{"formula": "Ba2Pd6AlB", "sg": "R-3m", "xc": "r²SCAN", "occupation n_5p per Ba atom": 5.9, "occupied Ba 5p band centre relative to EF [eV]": -13.41, "occupation n_4d per Pd atom": 9.4, "occupied Pd 4d band centre relative to EF [eV]": -3.05, "occupation n_3p per Al atom": 2.3, "occupied Al 3p band centre relative to EF [eV]": -2.67}
{"formula": "La3ZnIn", "sg": "Cmcm, No. 63", "xc": "r²SCAN", "occupation n_5d per La atom": 2.3, "occupied La 5d band centre relative to EF [eV]": -1.35, "occupation n_4f per La atom": 0.1, "occupied La 4f band centre relative to EF [eV]": -0.81, "occupation n_3d per Zn atom": 10, "occupied Zn 3d band centre relative to EF [eV]": -7.16}
{"formula": "Ba8P5Se", "sg": "I-4, No. 82", "xc": "r2SCAN+rVV10", "occupation n_5p per Ba atom": 6.0, "occupied Ba 5p band centre relative to EF [eV]": -12.82, "occupation n_3p per P atom": 4.9, "occupied P 3p band centre relative to EF [eV]": -0.67, "occupation n_4p per Se atom": 5.4, "occupied Se 4p band centre relative to EF [eV]": -2.25}
{"formula": "Ca3USc2P6", "sg": "C2/m, No. 12", "xc": "r²SCAN", "occupation n_6d per U atom": 3.1, "occupation n_5f per U atom": 2.7, "uranium 5f band centre (filled states only, valence band top at zero) [eV]": -0.64, "occupation n_3d per Sc atom": 1.7, "occupation n_3p per P atom": 4.2, "phosphorus 3p band centre (filled states only, valence band top at zero) [eV]": -1.47}